First-principles data

Within hybrid DFT (HSE06), cubic perovskite PbTiO3 (at 5 GPa) is found to have a computed min. direct gap of 2.743 eV.